DFT results

| Crystal | Space group | Theory | Remark | Formation energy per atom [eV per atom] |
|---|---|---|---|---|
| Au3Ag4Cu2Bi3 | P3m1, trigonal | GGA-PBEsol | - | 0.2 |
| ordered Mg0.125Zn0.875O | Cm, monoclinic | DFT-LDA | doubtful: it includes the strain energy of another functional's geometry | -1.8 |
| PbSb2S4 | R-3m | rev-vdW-DF2 | - | -0.4 |
| Mg2Hg3SSe4 | R3m | MACE-MPA-0 (machine-learned potential) | - | -0.6 |
| Pd2PtGa2 | C2, monoclinic | GGA-PBEsol | - | -0.5 |
| Os3Pd4 | C2/m, monoclinic | HSE | - | 0.2 |
| SAsF3 | Pnma, orthorhombic | r²SCAN+D3(BJ) | - | -0.8 |
| Cr7Te8 | C2/m, monoclinic | MACE-MPA-0 (machine-learned potential) | - | -0.1 |